{"compound": "ordered Ga0.25Al0.75N", "space_group": "P-43m", "system": "(001) plane strained biaxially by -2%", "method": "PBEsol", "lowest optical phonon at the zone centre (negative if imaginary) [cm⁻¹]": 242.3, "mean electronic relative permittivity": 4.867}
{"compound": "cubic BaZrO3", "system": "[111] axis strained uniaxially by -2.4%", "method": "PBEsol", "lowest optical phonon at the zone centre (negative if imaginary) [cm⁻¹]": 97.31}
{"compound": "WS2", "space_group": "P4_2/mnm", "method": "PET-OMAD-S (machine-learned potential)", "lowest optical phonon at the zone centre (negative if imaginary) [cm⁻¹]": 46.68}
{"compound": "Co2CCl2", "space_group": "P-3m1", "method": "rVV10", "lowest optical phonon at the zone centre (negative if imaginary) [cm⁻¹]": -109.9}
{"compound": "MgLaTiO4", "space_group": "I4mm", "method": "SevenNet-0 (machine-learned potential)", "lowest optical phonon at the zone centre (negative if imaginary) [cm⁻¹]": -279.9}
{"compound": "Ga4PN3", "space_group": "P-43m", "method": "SevenNet-l3i5+D3(BJ) (machine-learned potential)", "lowest optical phonon at the zone centre (negative if imaginary) [cm⁻¹]": 139.1}
{"compound": "MoSe2", "system": "two-dimensional crystal, +0.5% equibiaxial in-plane strain", "method": "Stillinger-Weber (force field)", "lowest optical phonon at the zone centre (negative if imaginary) [cm⁻¹]": 166.6}
{"compound": "In2BAlN4", "space_group": "Cm", "method": "PBE", "lowest optical phonon at the zone centre (negative if imaginary) [cm⁻¹]": -422.4}
{"compound": "Zr3N", "space_group": "R-3c", "system": "(0001) plane strained biaxially by -1.5%", "method": "PET-OMAD-S (machine-learned potential)", "lowest optical phonon at the zone centre (negative if imaginary) [cm⁻¹]": 109.3}
{"compound": "CaHfPt10", "space_group": "P6/mmm", "method": "PET-OMat-S (machine-learned potential)", "lowest optical phonon at the zone centre (negative if imaginary) [cm⁻¹]": -51.63}
{"compound": "ordered Sc0.25Ga0.25Al0.5N", "space_group": "P-42m", "method": "SevenNet-l3i5 (machine-learned potential)", "lowest optical phonon at the zone centre (negative if imaginary) [cm⁻¹]": 181.7}
{"compound": "WNi2Al", "space_group": "Fm-3m", "method": "LDA", "lowest optical phonon at the zone centre (negative if imaginary) [cm⁻¹]": 155.9}